pair of neutral N and Zr atoms in vacuum, lowest-lying state found, classical elastic scattering, repulsive part of the interaction, vs. relative kinetic energy by scalar-relativistic Hartree-Fock (remark: not checked against measurements) → σm at 100 eV 2.53 Å², σm at 300 eV 1.54 Å², σm at 1000 eV 0.733 Å², σm at 3000 eV 0.322 Å²
an isolated pair of neutral Ne and Hg atoms, lowest electronic state found, classical scattering by the repulsive part of the potential, by centre-of-mass energy by scalar-relativistic LDA (remark: not checked against measurements) → σm at 100 eV 3.68 Å², σm at 300 eV 2.19 Å², σm at 1000 eV 1.13 Å², σm at 3000 eV 0.556 Å²
pair of neutral Al and Ti atoms in vacuum, lowest-lying state found, classical elastic scattering, repulsive part of the interaction, vs. relative kinetic energy by scalar-relativistic LDA (remark: not checked against measurements) → σm at 100 eV 3.11 Å², σm at 300 eV 1.73 Å², σm at 1000 eV 0.761 Å², σm at 3000 eV 0.339 Å²
pair of neutral Zr and Os atoms in vacuum, lowest-lying state found, classical elastic scattering, repulsive part of the interaction, vs. relative kinetic energy by scalar-relativistic MP2 (remark: not checked against measurements; less sure, as one determinant describes the pair poorly; far from CCSD(T), as second order isn't enough) → σm at 100 eV 4.69 Å², σm at 300 eV 3.23 Å², σm at 1000 eV 1.92 Å²
pair of neutral C and V atoms in vacuum, lowest-lying state found, classical elastic scattering, repulsive part of the interaction, vs. relative kinetic energy by scalar-relativistic CCSD(T) (remark: not checked against measurements) → σm at 100 eV 1.86 Å², σm at 300 eV 1.08 Å², σm at 1000 eV 0.479 Å², σm at 3000 eV 0.191 Å²
pair of neutral C and Tc atoms in vacuum, lowest-lying state found, classical elastic scattering, repulsive part of the interaction, vs. relative kinetic energy by scalar-relativistic LDA (remark: not checked against measurements) → σm at 100 eV 2.31 Å², σm at 300 eV 1.42 Å², σm at 1000 eV 0.677 Å², σm at 3000 eV 0.298 Å²
pair of neutral Mo and In atoms in vacuum, lowest-lying state found, classical elastic scattering, repulsive part of the interaction, vs. relative kinetic energy by scalar-relativistic Hartree-Fock (remark: not checked against measurements) → σm at 100 eV 5.42 Å², σm at 300 eV 3.31 Å², σm at 1000 eV 1.86 Å², σm at 3000 eV 1.01 Å²
pair of neutral Be and Os atoms in vacuum, lowest-lying state found, classical elastic scattering, repulsive part of the interaction, vs. relative kinetic energy by scalar-relativistic ωB97M-V (remark: not checked against measurements) → σm at 100 eV 2.35 Å², σm at 300 eV 1.33 Å², σm at 1000 eV 0.630 Å², σm at 3000 eV 0.279 Å²
pair of neutral Cu and Cs atoms in vacuum, lowest-lying state found, classical elastic scattering, repulsive part of the interaction, vs. relative kinetic energy by scalar-relativistic ωB97M-V (remark: not checked against measurements) → σm at 100 eV 4.42 Å², σm at 300 eV 2.83 Å², σm at 1000 eV 1.60 Å², σm at 3000 eV 0.843 Å²
pair of neutral He and Ag atoms in vacuum, lowest-lying state found, classical elastic scattering, repulsive part of the interaction, vs. relative kinetic energy by scalar-relativistic Hartree-Fock (remark: not checked against measurements) → σm at 100 eV 1.58 Å², σm at 300 eV 0.805 Å², σm at 1000 eV 0.341 Å², σm at 3000 eV 0.124 Å²
pair of neutral Co and Ag atoms in vacuum, lowest-lying state found, classical elastic scattering, repulsive part of the interaction, vs. relative kinetic energy by scalar-relativistic CCSD(T) (remark: not checked against measurements; less sure, as one determinant describes the pair poorly) → σm at 100 eV 4.13 Å², σm at 300 eV 2.56 Å², σm at 1000 eV 1.40 Å², σm at 3000 eV 0.766 Å²
pair of neutral Y and I atoms in vacuum, lowest-lying state found, classical elastic scattering, repulsive part of the interaction, vs. relative kinetic energy by scalar-relativistic PBE0 (remark: not checked against measurements) → σm at 100 eV 5.88 Å², σm at 300 eV 3.55 Å², σm at 1000 eV 1.90 Å², σm at 3000 eV 1.01 Å²
pair of neutral Al and Si atoms in vacuum, lowest-lying state found, classical elastic scattering, repulsive part of the interaction, vs. relative kinetic energy by scalar-relativistic ωB97M-V (remark: not checked against measurements) → σm at 100 eV 2.66 Å², σm at 300 eV 1.42 Å², σm at 1000 eV 0.644 Å², σm at 3000 eV 0.253 Å²
pair of neutral H and Ba atoms in vacuum, lowest-lying state found, classical elastic scattering, repulsive part of the interaction, vs. relative kinetic energy by scalar-relativistic MP2 (remark: not checked against measurements; less sure, as one determinant describes the pair poorly) → σm at 1000 eV 0.225 Å², σm at 3000 eV 0.0729 Å²
pair of neutral Br and Au atoms in vacuum, lowest-lying state found, classical elastic scattering, repulsive part of the interaction, vs. relative kinetic energy by scalar-relativistic LDA (remark: not checked against measurements) → σm at 100 eV 4.86 Å², σm at 300 eV 3.23 Å², σm at 1000 eV 1.86 Å², σm at 3000 eV 1.03 Å²
an isolated pair of neutral Kr and Sb atoms, lowest electronic state found, classical scattering by the repulsive part of the potential, by centre-of-mass energy by scalar-relativistic LDA (remark: not checked against measurements) → σm at 100 eV 5.30 Å², σm at 300 eV 3.25 Å², σm at 1000 eV 1.80 Å², σm at 3000 eV 0.940 Å²
pair of neutral Sc and Hf atoms in vacuum, lowest-lying state found, classical elastic scattering, repulsive part of the interaction, vs. relative kinetic energy by scalar-relativistic LDA (remark: not checked against measurements) → σm at 100 eV 4.06 Å², σm at 300 eV 2.57 Å², σm at 1000 eV 1.44 Å², σm at 3000 eV 0.760 Å²
pair of neutral B and Ne atoms in vacuum, lowest-lying state found, classical elastic scattering, repulsive part of the interaction, vs. relative kinetic energy by scalar-relativistic MP2 (remark: not checked against measurements; less sure, as one determinant describes the pair poorly) → σm at 1000 eV 0.246 Å², σm at 3000 eV 0.0793 Å²
pair of neutral Lu and Ir atoms in vacuum, lowest-lying state found, classical elastic scattering, repulsive part of the interaction, vs. relative kinetic energy by scalar-relativistic PBE0 (remark: not checked against measurements) → σm at 100 eV 4.99 Å², σm at 300 eV 3.44 Å², σm at 1000 eV 2.12 Å², σm at 3000 eV 1.26 Å²
pair of neutral Tc and Au atoms in vacuum, lowest-lying state found, classical elastic scattering, repulsive part of the interaction, vs. relative kinetic energy by scalar-relativistic PBE0 (remark: not checked against measurements) → σm at 100 eV 5.18 Å², σm at 300 eV 3.42 Å², σm at 1000 eV 2.03 Å², σm at 3000 eV 1.14 Å²
pair of neutral Cl and Ge atoms in vacuum, lowest-lying state found, classical elastic scattering, repulsive part of the interaction, vs. relative kinetic energy by scalar-relativistic PBE0 (remark: not checked against measurements) → σm at 100 eV 3.53 Å², σm at 300 eV 2.03 Å², σm at 1000 eV 1.03 Å², σm at 3000 eV 0.494 Å²
pair of neutral Na and Cd atoms in vacuum, lowest-lying state found, classical elastic scattering, repulsive part of the interaction, vs. relative kinetic energy by scalar-relativistic r2SCAN (remark: not checked against measurements) → σm at 100 eV 3.59 Å², σm at 300 eV 2.11 Å², σm at 1000 eV 1.03 Å², σm at 3000 eV 0.489 Å²
pair of neutral H and Ne atoms in vacuum, lowest-lying state found, classical elastic scattering, repulsive part of the interaction, vs. relative kinetic energy by scalar-relativistic ωB97M-V (remark: not checked against measurements) → σm at 100 eV 0.406 Å², σm at 300 eV 0.170 Å², σm at 1000 eV 0.0476 Å²
pair of neutral Li and Fe atoms in vacuum, lowest-lying state found, classical elastic scattering, repulsive part of the interaction, vs. relative kinetic energy by scalar-relativistic LDA (remark: not checked against measurements) → σm at 100 eV 1.42 Å², σm at 300 eV 0.722 Å², σm at 1000 eV 0.297 Å², σm at 3000 eV 0.113 Å²
pair of neutral Mo and Ba atoms in vacuum, lowest-lying state found, classical elastic scattering, repulsive part of the interaction, vs. relative kinetic energy by scalar-relativistic r2SCAN (remark: not checked against measurements) → σm at 100 eV 5.48 Å², σm at 300 eV 3.54 Å², σm at 1000 eV 1.96 Å², σm at 3000 eV 1.06 Å²
pair of neutral Ar and Ti atoms in vacuum, lowest-lying state found, classical elastic scattering, repulsive part of the interaction, vs. relative kinetic energy by scalar-relativistic Hartree-Fock (remark: not checked against measurements) → σm at 100 eV 3.61 Å², σm at 300 eV 2.00 Å², σm at 1000 eV 0.948 Å², σm at 3000 eV 0.422 Å²
pair of neutral N and Cd atoms in vacuum, lowest-lying state found, classical elastic scattering, repulsive part of the interaction, vs. relative kinetic energy by scalar-relativistic ωB97M-V (remark: not checked against measurements) → σm at 100 eV 2.74 Å², σm at 300 eV 1.59 Å², σm at 1000 eV 0.799 Å², σm at 3000 eV 0.357 Å²
an isolated pair of neutral S and Sc atoms, lowest electronic state found, classical scattering by the repulsive part of the potential, by centre-of-mass energy by scalar-relativistic ωB97M-V (remark: not checked against measurements) → σm at 100 eV 3.29 Å², σm at 300 eV 1.94 Å², σm at 1000 eV 0.878 Å², σm at 3000 eV 0.384 Å²
pair of neutral Na and In atoms in vacuum, lowest-lying state found, classical elastic scattering, repulsive part of the interaction, vs. relative kinetic energy by scalar-relativistic PBE0 (remark: not checked against measurements) → σm at 100 eV 3.59 Å², σm at 300 eV 2.15 Å², σm at 1000 eV 1.05 Å², σm at 3000 eV 0.496 Å²
an isolated pair of neutral H and Mg atoms, lowest electronic state found, classical scattering by the repulsive part of the potential, by centre-of-mass energy by scalar-relativistic LDA (remark: not checked against measurements) → σm at 100 eV 0.558 Å², σm at 300 eV 0.204 Å², σm at 1000 eV 0.0578 Å²
pair of neutral Na and Re atoms in vacuum, lowest-lying state found, classical elastic scattering, repulsive part of the interaction, vs. relative kinetic energy by scalar-relativistic ωB97M-V (remark: not checked against measurements) → σm at 100 eV 3.64 Å², σm at 300 eV 2.14 Å², σm at 1000 eV 1.10 Å², σm at 3000 eV 0.553 Å²
pair of neutral Ne and Sr atoms in vacuum, lowest-lying state found, classical elastic scattering, repulsive part of the interaction, vs. relative kinetic energy by scalar-relativistic r2SCAN (remark: not checked against measurements) → σm at 100 eV 3.15 Å², σm at 300 eV 1.79 Å², σm at 1000 eV 0.884 Å², σm at 3000 eV 0.397 Å²